Simulation summary

formula	space group	system	method	calculated energy gap [eV]
Co5Ga6	Immm	(001) surface, 6.0 Å film	PBEsol	0.00
NbNi (110)	P4/mmm	9.6 Å thick film	HISS+SOC	0.00
RhSbS	P213	(001) surface, 6.0 Å film	LDA	0.31
GeTi3 (100)	Cmcm	9.0 Å thick film	HSE06	0.00
AsMgPSi	-	slab model of the (010) surface, film thickness ca. 8 Å, Miller indices {110} referred to the underlying tetragonal lattice	LDA	0.86
Al3NiTi2	P6_3/mmc	-	HISS	0.00
In4ScY3 (110)	P4/mmm	10.3 Å thick film	HSE12s	0.00
Al6CoNiPt2	Pm	-	r²SCAN	0.00
Cu8Ga2GdSc	P-4m2	-	r²SCAN	0.00
SnPt2STe4Se	Cm	-	HSEsol	0.00
CuC4N2H4Cl2	C2/m	two-dimensional structure, 2L	PBEsol+DMFT	1.90
AsHfPZr (11-20)	P-3m1	5.5 Å thick film	HSE06	0.00